We ran PBE+D3 on monoclinic ordered In0.5Ga0.5Te (space group Pm) (remark: doubtful: the gap is so narrow that the bands may be crossed or inverted) and found that its calculated smallest valence-to-conduction band gap at the same k-point is 0.175 eV.
When trigonal trimagnesium diarsenide (biaxial ε∥ = -1%, (10-10) plane) is calculated with PBE+D3(BJ) (remark: doubtful: the k-points may have missed a band edge, or a crossing of bands), the me* is 0.08 m₀.
We ran HSE06@PBE on monoclinic ordered Ge1.5Si1.5N4 (space group C2) ((001) biaxial strain, ε∥ = +3%, ε⊥ = 0) and found that its calculated smallest valence-to-conduction band gap at the same k-point is 3.866 eV.
We ran PET-OMat-S (machine-learned potential) on monoclinic Cd3HgZn2S6 (space group Cm) (uniaxial strain ε = +2.4% along [100]) and found that its mean atomic volume is 24.4 Å3/atom.
When trigonal In2NP (space group P-3m1) is calculated with LDA (remark: doubtful), the average band velocity magnitude at EF is 6.480 10⁵ m/s.
When tetragonal ordered MgS0.2Te0.8 (space group I4/mmm) is calculated with PBE, the ρ_calc is 4.395 g cm⁻³, the ⟨dNN⟩ is 2.785 Å, the lattice parameter along the a axis is 4.143 Å, the length of lattice vector c is 29.23 Å and the mean bond length between the Mg site and its 6 nearest neighbours is 2.933 Å.
We ran WC on rhombohedral CoNiO4 (space group R-3m) and found that its density of states N(E) averaged over approximately EF ± 0.2 eV is 0.400 states/eV per atom, its spin polarisation of the electronic states near the Fermi level is -66.88 % and its max. atomic spin moment ms is 0.741 μB.
We ran optB88-vdW on BaO (space group P4/nmm) and found that its calculated smallest valence-to-conduction band gap at the same k-point is 3.477 eV. As measured, BaO (NaCl type, Fm-3m) has a smallest direct gap of 3.98 eV (single crystal, 2 K, direct gap at X point).
We ran PBEsol on monoclinic ordered Mg0.75Zn0.25O (space group C2/m) and found that its mean atomic volume is 9.4 Å3/atom.
We ran r²SCAN+D3(BJ) on trigonal ordered Hf0.5Zr0.25Ti0.25Se2 (space group P-3m1) (biaxial ε∥ = -2.4%, (0001) plane) and found that its E(ε) − E(0) is 13.88 meV per atom and its mean in-plane stress (negative in compression) is -3.772 GPa.
We ran PBE on Fe3NiAs2 (space group Pmc21) and found that its net magnetization is 0.68 Bohr magnetons per atom.
We ran revPBE on cubic perovskite silver tantalate (biaxial ε∥ = -3%, (001) plane) and found that its me* is 0.34 m₀.